Computed values

## In<sub>5</sub>Cu<sub>2</sub>Ag in Cm, no. 8
GGA-PBEsol results
average volume per atom: 19.9 A^3/atom

## ZrBi<sub>2</sub>CaO<sub>6</sub> in R3, no. 146
MACE-MPA-0+D3(BJ) (machine-learned potential) results
average volume per atom: 15.2 A^3/atom

## CaZrN2 in R-3m, P2/m order with 50% unlike pairs
r²SCAN+SOC results
total energy with respect to the R-3m-ordered phase: 0.000 meV atom⁻¹

## GaLaO<sub>3</sub> in Imma, no. 74
MACE-MPA-0 (machine-learned potential) results
polycrystalline shear modulus in the Voigt-Reuss-Hill approximation: 67.50 GPa
polycrystalline Young's modulus (Hill): 178.7 GPa
Poisson's ratio (Hill): 0.323
polycrystalline longitudinal sound velocity: 6.070 km s⁻¹
speed of sound (shear waves, polycrystal): 3.101 km s⁻¹
Debye temperature from elastic constants: 450.1 K

## Zr4N3 in R3m, +0.8% biaxial strain in the (0001) plane
DFT-LDA results
strain energy per atom: 2.490 meV atom⁻¹
mean biaxial stress (tension positive): 3.375 GPa

## AgIn<sub>2</sub>Sb in Amm2, no. 38
PET-MAD-S 1.6 (machine-learned potential) results
heat of formation: 0.01 eV atom⁻¹

## La2AlLuO6 in Pm, -1% uniaxial strain along [001]
WC results
remark: doubtful
reciprocal of the direction-averaged inverse hole effective mass: 1.950 m_0

## In2Al3AsP4 in R3m
HSE results
computed minimum direct band gap: 1.915 eV

## FeCaSi<sub>2</sub> in Cmcm, no. 63
GGA-PBEsol results
near-Fermi-level density of states (DOS, window half-width ≈ 0.2 eV): 0.755 states/eV per atom
maximum spin magnetic moment on a single atom: 0.730 μB

## OsLiCsO<sub>4</sub> in I-4, no. 82
GGA-PBEsol results
volumetric mass density: 4.446 g/cm3
mean nearest-neighbour (NN) spacing: 2.000 angstrom
a-axis lattice constant: 6.159 angstrom
c-axis lattice parameter: 7.761 angstrom
average distance from the Li site to its 4 nearest neighbors: 2.035 angstrom

## Co5B2 in C2/c
vdW-DF results
net magnetic moment μ: 0.70 μ_B/atom

## Ir<sub>5</sub>Ta<sub>4</sub>P<sub>5</sub> in I-4, no. 82, at p = 2 GPa
HSE results
remark: doubtful
average electron effective mass: 0.50 m_0

## Ta<sub>2</sub>CuSb<sub>3</sub> in P-4m2, no. 115
AM05 results
near-Fermi-level density of states (DOS, window half-width ≈ 0.2 eV): 0.559 states/eV per atom

## CuRbSe in P6<sub>3</sub>/mmc, no. 194
r²SCAN results
volumetric mass density: 4.834 g/cm3
mean nearest-neighbour (NN) spacing: 2.790 angstrom
a-axis lattice constant: 4.185 angstrom
c-axis lattice parameter: 10.33 angstrom
average distance from the Rb site to its 12 nearest neighbors: 3.536 angstrom

## Cu<sub>5</sub>AuAg<sub>2</sub> in Cmmm, no. 65
r²SCAN results
average volume per atom: 13.8 A^3/atom

## Ga<sub>2</sub>PdCo<sub>2</sub>IrMn<sub>2</sub> in P-4m2, no. 115
GGA-PBEsol results
near-Fermi-level density of states (DOS, window half-width ≈ 0.4 eV): 0.468 states/eV per atom
degree of spin polarisation around E<sub>F</sub>: 43.00 %
maximum spin magnetic moment on a single atom: 3.218 μB

## InScK<sub>2</sub>O<sub>4</sub> in P-6m2, no. 187, -1% isotropic strain within the (0001) plane
GGA-PBEsol results
average electron effective mass: 0.50 m_0

## Ge<sub>5</sub>C<sub>3</sub> in P-43m, no. 215
GGA-PBEsol results
heat of formation: 0.60 eV atom⁻¹

## SnIrTiLi in F-43m, no. 216
r²SCAN results
remark: without LO-TO splitting
maximum zone-center phonon frequency (no LO-TO splitting): 404 1/cm

## CoRhZr<sub>2</sub> in R-3m, no. 166
HSE results
net magnetic moment μ: 0.00 μ_B/atom

## BaScAgSe3 in P21/m, +1.6% biaxial strain in the (001) plane, other dimensions held
r²SCAN results
mean nearest-neighbour (NN) spacing: 2.780 angstrom
shortest center-to-vertex distance in the Ba coordination polyhedron: 3.307 angstrom
maximum distance from Ba to its first-shell neighbors: 3.451 angstrom

## C<sub>7</sub>H<sub>3</sub>F<sub>2</sub>N in P2<sub>1</sub>/m, no. 11
r²SCAN+D3(BJ) results
a-axis lattice constant: 3.680 angstrom
cell parameter along the b axis: 7.484 angstrom
c-axis lattice parameter: 10.67 angstrom
volumetric mass density: 1.575 g/cm3
mean nearest-neighbour (NN) spacing: 1.197 angstrom
interaxial angle β in the conventional cell: 93.02 degrees

## SnPdGd in P-62m, no. 189
MACE-MPA-0 (machine-learned potential) results
lowest q = 0 optical phonon frequency ν<sub>opt</sub> (minus sign if imaginary): 75.53 1/cm

## CuSnBi in R-3m, at 6 GPa
r²SCAN results
remark: doubtful
near-Fermi-level density of states (DOS, window half-width ≈ 0.2 eV): 0.355 states/eV per atom

## SiO<sub>2</sub> in I4<sub>1</sub>/amd, no. 141, +1% axial strain along [100] at fixed cross-section
GGA-PBEsol results
mean electronic dielectric constant ε<sub>∞</sub>: 1.888
isotropically averaged refractive index n(λ → ∞): 1.374
experiment: unstrained SiO2 (α-quartz, P3121): electronic permittivity = 2.4, refractive index = 1.5442 (at 589.2 nm)

## MgMnCu4Zn2 in P4/mmm
DFT-LDA results
near-Fermi-level density of states (DOS, window half-width ≈ 0.4 eV): 0.378 states/eV per atom
maximum spin magnetic moment on a single atom: 3.506 μB

## WRh2Al in P4/mmm, +2% biaxial strain in the (100) plane
mTASK results
near-Fermi-level density of states (DOS, window half-width ≈ 0.2 eV): 0.276 states/eV per atom
average band velocity magnitude at E<sub>F</sub>: 6.809 10⁵ m/s

## Bi<sub>3</sub>Rh<sub>4</sub>Ti<sub>4</sub>As in P-43m, no. 215
HSE results
remark: doubtful: two programs disagree under PBEsol
RI at 193 nm: 1.780

## Ag<sub>4</sub>Au<sub>5</sub>Sb in P3m1, no. 156
HISS results
near-Fermi-level density of states (DOS, window half-width ≈ 0.2 eV): 0.207 states/eV per atom

## Zn<sub>4</sub>PbS<sub>4</sub>Te in Imm2, no. 44
M05 results
computed band-gap energy: 2.10 eV

## NiCoHfSc in F-43m, no. 216, applied [001]–[110] shear of +3.38%
r²SCAN results
mean nearest-neighbour (NN) spacing: 2.669 angstrom
shortest center-to-vertex distance in the Sc coordination polyhedron: 2.668 angstrom
maximum distance from Sc to its first-shell neighbors: 2.758 angstrom

## In5GaAlN7 in No. 160, -1.5% strain along [0001], no Poisson relaxation
HSE results
computed minimum direct band gap: 1.847 eV